DFT results

[DFT-PBEsol] NiSiC (space group F-43m): density of states within about 0.2 eV of the Fermi level = 0.284 states/eV per atom, mean Fermi velocity = 4.876 10⁵ m/s
[HSEsol] ScBi3O6 (space group P-3m1, No. 164): calculated smallest direct gap = 2.381 eV
[DFT (LDA)] Nb2S5 (space group Pbam, No. 55) (remark: doubtful: it includes the strain energy of another functional's geometry): energy of formation = -0.71 eV/atom
[DFT-r2SCAN] Li2InHg (space group Fm-3m), at 2 GPa (remark: doubtful): mean Fermi velocity = 13.53 10⁵ m/s
[PBE+D3(BJ)] Nb4S3Se5 (space group P3m1, No. 156), biaxial ε∥ = -1.5%, (0001) plane: volume = 19.2 Å³/atom
[MS2] Ti3Nb3Al2C4 (space group P3m1) (remark: doubtful: it includes the strain energy of another functional's geometry): energy of formation = -0.72 eV/atom
[DFT-PBE] Ni3Cu3Sn2 (space group Pm), +1.5% biaxial strain in the (001) plane: density of states within about 0.2 eV of the Fermi level = 0.537 states/eV per atom, energy relative to the unstrained cell = 3.608 meV/atom, mean in-plane stress, positive in tension = 2.838 GPa
[DFT-PBE] GeSiO4 (space group Cmmm, No. 65), +2% strain along [100], no Poisson relaxation: static permittivity = 14.5
[PBEsol+D3] In5GaSb6 (space group C2/m, No. 12) (remark: doubtful): density of states within about 0.4 eV of the Fermi level = 0.546 states/eV per atom
[DFT-PBEsol] Zn2Ge2N3Cl3 (space group R3) (remark: doubtful): hole mass (harmonic mean over directions) = 1.473 m_e
[PBE+D3] In3GaPSb2As (space group Pmm2, No. 25), ε_[001] = -2%, uniaxial: calculated band gap = 0.00 eV
[DFT (LDA)] MnFe2Pd3 (space group P2/m, No. 10), lattice fixed to that of MnFe2Ni3: density of states within about 0.2 eV of the Fermi level = 1.067 states/eV per atom, spin polarisation near the Fermi level = 18.74 %, largest spin moment on one atom = 2.521 μB